TiNbCoSi2 (I-4m2), at 7.5 GPa | r²SCAN | lowest zone-center optical phonon frequency (negative if imaginary): 101.3 cm-1